Within PET-OMAD-S (machine-learned potential), monoclinic IrRhPt<sub>10</sub> (space group No. 12) is found to have a formation energy of 0.0 eV per atom. YLuF2Cl4 (space group C2) was studied in GGA-PBEsol, where its formation energy equals -2.9 eV per atom. Sr4GeSI2 (space group P2/m) was studied in r2SCAN meta-GGA, where its formation energy equals -1.7 eV per atom. Within RPA@r²SCAN, tetragonal AgCd<sub>2</sub>GaO<sub>4</sub> (space group No. 121) is found to have a formation energy of -1.3 eV per atom. Within DFT-LDA, BaSr2SnO (space group P4/mmm) is found to have a formation energy of -1.7 eV per atom. tetragonal CaPtGa<sub>6</sub> (space group No. 123) was studied in r2SCAN meta-GGA, where its formation energy equals -0.5 eV per atom. tetragonal AgCuAl<sub>2</sub>Te<sub>4</sub> (space group No. 121) was studied in DFT-LDA, where its formation energy equals -0.3 eV per atom. Within r²SCAN+rVV10, hexagonal lanthanum oxide (space group No. 164) is found to have a formation energy of -3.7 eV per atom. In the lab, it shows a formation enthalpy of -1793.7 kJ/mol (A-type, 298 K). Within r²SCAN+SOC, SnBi2Te4 (space group R-3m) (remark: doubtful: it includes the strain energy of another functional's geometry) is found to have a formation energy of -0.2 eV per atom. When it is measured, the formation enthalpy is -170.5 kJ/mol, or -0.2524 eV/atom (298 K, EMF). hexagonal Hf<sub>4</sub>ZnSnC<sub>2</sub> (space group No. 187) was studied in GGA-PBEsol, where its formation energy equals -0.7 eV per atom. orthorhombic MgFe<sub>2</sub>O<sub>3</sub> (space group No. 71) was studied in TM (remark: doubtful: it includes the strain energy of another functional's geometry), where its formation energy equals -1.6 eV per atom. NaBaNb2O6 (space group P4/mmm) was studied in DFT-LDA, where its formation energy equals -3.0 eV per atom. Within BEEF-vdW, Ag2ZnGeS2Te2 (space group Fmm2, no. 42) is found to have a formation energy of -0.2 eV per atom. tetragonal K<sub>2</sub>CaMgP<sub>2</sub> (space group No. 115) was studied in HSE06 hybrid DFT, where its formation energy equals -0.8 eV per atom. Within GGA-PBEsol, cubic KLiGeCl<sub>6</sub> (space group No. 216) is found to have a formation energy of -1.3 eV per atom. Within GGA-PBEsol, tetragonal ZrRh<sub>2</sub>Li (space group No. 123) is found to have a formation energy of -0.6 eV per atom. Within SevenNet-0 (machine-learned potential), cubic Ag<sub>3</sub>SO<sub>4</sub>F (space group No. 215) is found to have a formation energy of -0.9 eV per atom. Within MS-PBEl, orthorhombic Y<sub>2</sub>Ir<sub>2</sub>In (space group No. 71) is found to have a formation energy of -0.7 eV per atom. tetragonal Zr<sub>2</sub>VSi<sub>2</sub> (space group No. 127) was studied in AM05+SOC (remark: doubtful: it includes the strain energy of another functional's geometry), where its formation energy equals -0.8 eV per atom. Within GGA-PBEsol, hexagonal Sc<sub>3</sub>In is found to have a formation energy of -0.3 eV per atom. Within r²SCAN+SOC, rhombohedral WRu<sub>3</sub>Si<sub>4</sub> (space group No. 146) is found to have a formation energy of -0.5 eV per atom. Within GGA-PBEsol, Al2SeSTe (space group Cc, no. 9) is found to have a formation energy of -0.8 eV per atom. Within HSE06 hybrid DFT, tetragonal W<sub>4</sub>Cr (space group No. 87) is found to have a formation energy of 0.2 eV per atom. Within GGA-PBEsol, tetragonal Cs<sub>5</sub>CuO<sub>2</sub>Te (space group No. 123) is found to have a formation energy of -1.1 eV per atom. K2Sb2SSe3 (space group P1) was studied in PET-OMAD-S (machine-learned potential), where its formation energy equals -0.7 eV per atom. rhombohedral InGa<sub>4</sub>As<sub>5</sub> (space group No. 160) was studied in DFT-LDA (remark: doubtful: it includes the strain energy of another functional's geometry), where its formation energy equals -0.3 eV per atom. Within r2SCAN meta-GGA, orthorhombic HfZr<sub>3</sub>C<sub>4</sub> (space group No. 65) is found to have a formation energy of -1.1 eV per atom. Within HSE06 hybrid DFT, Nb3Mo3RuCu (space group Pmm2) is found to have a formation energy of 0.0 eV per atom. Within r²SCAN+D3(BJ)-ATM, ZnGa2SeSTe2 (space group P1) (remark: doubtful: it includes the strain energy of another functional's geometry) is found to have a formation energy of -0.6 eV per atom. Within PET-OMat-S (machine-learned potential), hexagonal Y<sub>3</sub>IrNi<sub>2</sub>Al<sub>3</sub> (space group No. 189) is found to have a formation energy of -0.7 eV per atom. Within GGA-PBEsol, rhombohedral Zn<sub>2</sub>Cd<sub>3</sub>S<sub>3</sub>Te<sub>2</sub> (space group No. 160) is found to have a formation energy of -0.5 eV per atom. tetragonal Au<sub>3</sub>Al<sub>2</sub> (space group No. 139) was studied in r2SCAN meta-GGA, where its formation energy equals -0.3 eV per atom.